First-principles data

PBE0-D3(BJ)//ωB97X-D3(BJ) predicts that the gas-phase ligand exchange VOCl3 + Al(N(CH3)2)3 → VO(N(CH3)2)Cl2 + Al(N(CH3)2)2Cl (remark: not checked against measurements) has a ΔH_rxn at 298 K of -103.2 kJ/mol.

CCSD(T)//ωB97X-D3(BJ) gives the gas-phase ligand exchange HfHCl3 + SiH4 → HfH2Cl2 + SiH3Cl (remark: not checked against measurements) a ΔH_rxn at 298 K of 128.9 kJ/mol.

CCSD(T)//ωB97X-D3(BJ) gives the gas-phase proton-transfer reaction HfCl4 + CH3SH → Hf(CH3S)Cl3 + HCl (remark: the same calculation in ωB97M-V missed its lab check on transition metals' reaction enthalpies) a ΔH_rxn at 298 K of 61.7 kJ/mol.

ωB97M-V//ωB97X-D3(BJ) gives the gas-phase proton-transfer reaction Ta(CH3)2(OH)Cl2 + H2O → Ta(CH3)(OH)2Cl2 + CH4 (remark: this method missed its lab check on transition metals' reaction enthalpies) a ΔH_rxn at 298 K of -147.1 kJ/mol, a Gibbs free energy of reaction at 100 °C and 1 bar of -140.8 kJ/mol, a Gibbs free energy of reaction at 200 °C and 1 bar of -139.1 kJ/mol, a Gibbs free energy of reaction at 300 °C and 1 bar of -137.5 kJ/mol and a Gibbs free energy of reaction at 400 °C and 1 bar of -135.7 kJ/mol.

PW6B95-D3(BJ)//ωB97X-D3(BJ) predicts that the ligand redistribution GeH3CH3(g) + Al(CH3)3(g) → GeH2(CH3)2(g) + AlH(CH3)2(g) (remark: not checked against measurements) has a ΔH_rxn at 298 K of 14.9 kJ/mol.

ωB97M-V//ωB97X-D3(BJ) predicts that the ligand redistribution W(CH3)6(g) + Si2H6(g) → WH(CH3)5(g) + CH3SiH2SiH3(g) (remark: not checked against measurements) has a ΔH_rxn at 298 K of -41.9 kJ/mol, a Gibbs free energy of reaction at 100 °C and 1 bar of -53.7 kJ/mol, a Gibbs free energy of reaction at 200 °C and 1 bar of -56.6 kJ/mol, a Gibbs free energy of reaction at 300 °C and 1 bar of -59.3 kJ/mol and a Gibbs free energy of reaction at 400 °C and 1 bar of -62.0 kJ/mol.

ωB97M-V//ωB97X-D3(BJ) gives the vapor-phase exchange reaction of Nb(CH3)3Cl2 with SiH3N(CH3)2 yielding Nb(N(CH3)2)(CH3)3Cl and SiH3Cl (remark: not checked against measurements) a ΔH_rxn at 298 K of 18.0 kJ/mol, a Gibbs free energy of reaction at 100 °C and 1 bar of 22.8 kJ/mol, a Gibbs free energy of reaction at 200 °C and 1 bar of 23.8 kJ/mol, a Gibbs free energy of reaction at 300 °C and 1 bar of 24.7 kJ/mol and a Gibbs free energy of reaction at 400 °C and 1 bar of 25.5 kJ/mol.

PW6B95-D3(BJ)//ωB97X-D3(BJ) predicts that the gas-phase ligand exchange CuI + Al(N(CH3)2)3 → Cu(N(CH3)2) + Al(N(CH3)2)2I (remark: not checked against measurements) has a ΔH_rxn at 298 K of 122.7 kJ/mol.